- alpha-Al₂O₃ in #167, La_Al–Zr_Al center, defect charge 0, electron spin 1/2, point symmetry ~C3: DD-PBE0 on HSE06 geometries combined contribution of all aluminum atoms to the net spin magnetisation 0.02 electrons, combined contribution of all lanthanum atoms to the net spin magnetisation 0.08 electrons, combined contribution of all oxygen atoms to the net spin magnetisation 0.27 electrons, combined contribution of all zirconium atoms to the net spin magnetisation 0.63 electrons
- wurtzite AlN in #186, Zn_Al–Hᵢ center, charge state +1, total spin 1/2, point group approx. Cs: r2SCAN on HSE06 geometries combined contribution of all aluminum atoms to the net spin magnetisation 0.01 electrons, combined contribution of all hydrogen atoms to the net spin magnetisation 0.00 electrons, combined contribution of all nitrogen atoms to the net spin magnetisation 0.93 electrons, combined contribution of all zinc atoms to the net spin magnetisation 0.06 electrons